PBEsol ΔSCF on r2SCAN+rVV10 geometries predicts that an O atom (in a molecule with no bond to the surface; bonded to C and Si; accepting an H bond from O) of intact adsorbed SiMe3(OEt) on a-SiO2 (4.1 OH/nm²) (adsorbed at an areal density of 0.69/nm²) (remark: its lab check passed, but had no case like this; one small patch, and a learned potential made the glass; the surface is metastable, as it has a lower form) has a core-level O 1s binding energy (from the vacuum level of the adsorbate-free surface, calibrated to one measured line) of 537.63 eV and a core-level O 1s binding-energy shift (relative to the substrate's own line) of -0.53 eV.